DFT results

- Mo monomer on W(110) with a quarter of the first-layer atoms replaced by Pt: PBEsol (remark: the same calculation in r2SCAN+rVV10 missed its lab check on metal adatoms; the added element's arrangement is assumed) adatom adsorption energy, E_ads = E(slab+atom) − E(slab) − E(atom) -6.313 eV
- a single P adatom on monolayer MoS2: PBEsol (remark: not checked against measurements) adatom adsorption energy, E_ads = E(slab+atom) − E(slab) − E(atom) -1.030 eV